Crystal & Symmetry & Method & Result \\
\hline
La₂Gd₂Cu₂MnO₁₀ & P2₁/c, #14 & HSE06, on the structure from r2SCAN+U & ε_∞ 5.38 \\
Lu₂W₃O₁₂ (lutetium tungstate) & R3̄c, #167 & r2SCAN meta-GGA & ε_∞ 2.67; frequency of the lowest-lying optic mode at the zone centre 29 cm^-1; highest Γ-point phonon frequency including LO–TO splitting 1022 cm^-1 \\
LaAlN₂ & I4̄2d, #122 & r2SCAN meta-GGA & ε_∞ 6.80; frequency of the lowest-lying optic mode at the zone centre 139 cm^-1; highest Γ-point phonon frequency including LO–TO splitting 765 cm^-1 \\
β-tantalum oxynitride & P2₁/c, #14 & r2SCANh & ε_∞ 7.36; frequency of the lowest-lying optic mode at the zone centre 132 cm^-1; highest Γ-point phonon frequency including LO–TO splitting 860 cm^-1 \\